formula  space group  system  functional  remark  result
sodalite-type Ca$_{4}$Al$_{6}$O$_{13}$  -  copper on the aluminum site ($\mathrm{Cu_{Al}}$), site fraction 1/12  HSE06 hybrid DFT  -  mean distance from the doped site to its 4 nearest neighbours 1.812 Å; change in volume per atom -3.715 %
trigonal Sn$_{3}$Ge$_{11}$Si$_{2}$  P3m1  indium on the tin site ($\mathrm{In_{Sn}}$) (site 1 of 3), site fraction 1/9  r2SCAN meta-GGA  doubtful: the k-mesh, or the interpolation on it, may be too coarse  mean distance from the doped site to its 4 nearest neighbours 2.575 Å
scheelite-type YVO4  I41/a  Ni substituting for V, 10% Ni  HSE06 hybrid DFT  doubtful: the cells may be in different spin or electronic states, so their differences needn't come from the stated change  mean distance from the doped site to its 4 nearest neighbours 1.730 Å; change in volume per atom 0.168 %
tetragonal AgInTe$_{2}$  I-42d  molybdenum on the silver site ($\mathrm{Mo_{Ag}}$), doped with 25% molybdenum  r2SCAN meta-GGA  doubtful: the run may have ended in a false, metastable or unconverged electronic or spin state  mean distance from the doped site to its 4 nearest neighbours 2.615 Å; change in volume per atom 0.988 %